Simulation summary

When O(ads) on Ru(101̄5) carrying 1.8 preadsorbed ethylbenzene molecules per square nanometre (1.69 nm² cell, PhEt: ethylbenzene) is calculated with rev-vdW-DF2 (remark: this method missed its lab check on clean surfaces), the energy of formation from H₂O(g) and H₂(g) is -0.88 eV.
We ran BEEF-vdW + harmonic transition-state theory on rescaled rev-vdW-DF2 geometries and vibrations on B diffusion into the Rh(100) surface (1.7 B atoms/nm², from its most stable site up to 2.15 Å deep to that 2.15 to 4.3 Å deep) (remark: not checked against measurements) and found that its log₁₀ rate constant (s⁻¹) at 200 °C is -6.5, its log₁₀ rate constant (s⁻¹) at 300 °C is -3.1 and its log₁₀ rate constant (s⁻¹) at 400 °C is -0.6.
We ran optB88-vdW on rev-vdW-DF2 geometries on an ordered monolayer of the carboxylic acid C9H18O2 (R-COOH → RCOO* + H*, R = octyl, H* on a surface anion) on adsorbate-free GaN(101̄0) (2.43 molecules per nm², 2 per cell) (remark: not checked against measurements) and found that its SAM formation energy per molecule vs the unfunctionalized surface and gas-phase precursor (negative if exothermic) is -4.32 eV.
We ran r2SCAN+rVV10 on a Cl atom (in Cl2Ga; bonded to Ga, and to Ir of the surface) of reacted GaCl3 (split into Cl2Ga (on Ir) and Cl (on Ir)) on O-covered Ir(111) (0.25 ML, fcc sites, 2×2) (coverage 0.98 per nm²) (remark: other products may be lower) and found that its d(Cl–Ga) is 2.35 Å, its bond length between adsorbate Cl and surface Ir is 2.43 Å and its z coordinate relative to the highest non-hydrogen atom of the slab without adsorbate is 1.2 Å.
When Y+V co-substituted HfO₂ with the tetragonal P42/nmc structure (cation-site fractions: 9.38% Y, 9.38% V) (stress-free, one quasi-random Hf26Y3V3O64 cell) is calculated with hybrid DFT (HSE06) (remark: the same calculation in r2SCAN+rVV10 missed its lab check; the tetragonal cell is distorted, and is tetragonal only on average; the cell is held, and may deform if free), the average low-frequency dielectric constant at constant strain is 34.3, the smallest principal component of the clamped static dielectric tensor is 23.1, the middle eigenvalue of the static dielectric tensor at fixed strain is 38.0 and the maximum principal value of the clamped static dielectric tensor (constant strain) is 42.0.
We ran PBEsol ΔSCF on r2SCAN+rVV10 geometries on a Mo atom (bonded to 2 O and 2 Cl, and to O of the surface) of intact adsorbed MoO2Cl2 on hydroxylated monoclinic HfO₂(001) surface (7.6 bridging OH/nm²) (coverage 0.95 per nm²) (remark: not checked against measurements; less sure, as electrons probably drifted into a level that the hole pulls down; less sure for a transition metal in a compound) and found that its Mo 3d5/2 XPS chemical shift vs. Mo bonded to 2 O and 2 Cl in MoO₂Cl₂ vapor is -1.77 eV.
We ran ωB97M-V//ωB97X-D3(BJ) on the gas-phase dissociative ionization e⁻ + LaEt2(OH) → LaEt2⁺ + OH + 2 e⁻ (remark: not checked against measurements) and found that its thermodynamic threshold (T = 0 K) is 10.02 eV.
We ran harmonic transition-state theory on rev-vdW-DF2 on the reaction AlH(CH3)2Cl* + RuCl(CO)3* → Al(CH3)2Cl* + RuHCl(CO)3* on Al/Ru-terminated RuAl(110) (remark: this method missed its lab check on barriers; the path's real top is probably higher; only an estimate, as no saddle converged) and found that its log10 of the forward rate coefficient in s⁻¹ per surface site at 200 °C, for unit coverages of the reactants is -6.2, its log10 of the forward rate coefficient in s⁻¹ per surface site at 300 °C, for unit coverages of the reactants is -2.7, its log10 of the forward rate coefficient in s⁻¹ per surface site at 400 °C, for unit coverages of the reactants is -0.2 and its base-10 logarithm of the per-site reverse rate constant in s⁻¹ at 300 °C and unit coverages is -2.1.
When atomic fluorine adsorbed on the (110) surface of NiAl (space group Pm3̄m, no. 221) (unreconstructed, with the step along [1-11], on the vicinal (5 4 -1) surface with terraces 10.5 Å wide, one F per 9.9 Å of step, with F in the terrace's middle, bonded to 1 Al of the terrace) is calculated with DFT (PBEsol), the perpendicular distance d⊥ above the bulk-terminated terrace is 2.10 Å and the minimum F-Al distance is 1.69 Å.
We ran hybrid DFT (HSE06) on a silver atom occupying a zirconium lattice site in ordered Hf₀.₅Zr₀.₅O₂ (space group P2₁, no. 4) (an ordered alloy) and found that its most positive thermodynamically stable charge state is 1 e and its lowest stable net charge is -3 e.
We ran r2SCAN+rVV10 on perovskite-type BaTiO₃ in which sodium replaces 1 of the barium atoms and tantalum replaces 1 of the titanium atoms in 8 formula units (one quasi-random cell, stress-free, space group Cm, pseudocubic axes a ≤ b ≤ c) (remark: not checked against measurements; the cell is polar, so this may be a frozen ferroelectric's response; includes local shifts around the defects) and found that its formal-charge ionic polarization is 21.2 μC/cm².
We ran CCSD(T)//ωB97X-D3(BJ) on the gas-phase dissociative electron attachment e⁻ + CoCp(OH2) → CoCp⁻ + H2O (remark: not checked against measurements; some of this molecule's thresholds have a large triples correction; a structure keeps a stray imaginary mode) and found that its thermodynamic threshold (T = 0 K) is 0.11 eV.
When 4-layer GaSe with AbbA BccB CaaC AccA stacking (sites lettered from the bottom, anions in capitals) is calculated with HSE06 on r2SCAN+rVV10 geometries (remark: not checked against measurements), the calculated bandgap energy is 2.13 eV.
We ran harmonic transition-state theory on RPBE//rev-vdW-DF2 on the reaction Cu(hfac)(cod)* → Cu(CF3C(O)CC(CF3)O)(cod)* + H* on Al-terminated θ-CuAl2(001) precovered with 15.9 Al per nm² (1.83 nm² cell, cod: 1,5-cyclooctadiene, hfac: hexafluoroacetylacetonate) (remark: the surface itself rearranges; may be too fast, as any rise to the separated fragments isn't counted) and found that its log10 k_fwd (s⁻¹) at 200 °C is -13.7, its log10 k_fwd (s⁻¹) at 300 °C is -9.0, its log10 k_fwd (s⁻¹) at 400 °C is -5.7 and its log10 of the reactive sticking probability at 300 °C is -20.6.
When a tellurium atom occupying a phosphorus lattice site neighboring a gallium vacancy in GaP (charge +1, spin 3/2, about C3v symmetry) is calculated with PBEsol on HSE06 geometries (remark: such values missed their lab check; the ground state is unsure; not a gapped ground state in this method; not corrected for spin contamination), the spin-spin dipolar zero-field splitting parameter D is 230 MHz and the absolute value of the rhombic ZFS parameter E (spin-spin part) is 0.00 MHz.
We ran r2SCAN+rVV10//rev-vdW-DF2 on the reaction Cu(acac)2(g) + 1/2 (CH3)2NNH2(g) → Cu(s) + 4/3 Hacac(g) + 2/3 CH3CCH(g) + 2/3 CH2CO(g) + 1/2 CH2NH(g) + 1/2 HCN(g) + 2/3 H2O(g) (Hacac: acetylacetone (enol), acac: acetylacetonate) (remark: this method missed its lab check, putting depositions too far uphill) and found that its E_elec(products) − E_elec(reactants) is 2.61 eV, its ΔrG at 200 °C, pi = 1 bar for every gas is 0.07 eV, its ΔrG at 300 °C, pi = 1 bar for every gas is -0.39 eV and its ΔrG at 400 °C, pi = 1 bar for every gas is -0.86 eV.